Simulation summary

open-framework Si (Si24), -1% equibiaxial strain in (010)
functional: PBEsol
lowest zone-centre optic mode frequency (negative when imaginary): 51.19 cm-1

SrCdO2 (Pnma)
functional: r2SCAN
lowest zone-centre optic mode frequency (negative when imaginary): 61.82 cm-1

Cd₃Mg₂S₄Se (R3m, rhombohedral)
functional: PBEsol
lowest zone-centre optic mode frequency (negative when imaginary): 26.72 cm-1

NbRbTe₂ (P6̄m2, hexagonal)
functional: PBEsol
lowest zone-centre optic mode frequency (negative when imaginary): 65.03 cm-1
average lattice thermal conductivity at 300 K: 3.500 W/(m K)
phonon thermal conductivity κph in the plane normal to c at 300 K: 3.969 W/(m K)
phonon thermal conductivity along the c-axis at 300 K: 2.562 W/(m K)
isotropic average of the lattice thermal conductivity tensor at 300 K in the absence of isotopic disorder: 3.536 W/(m K)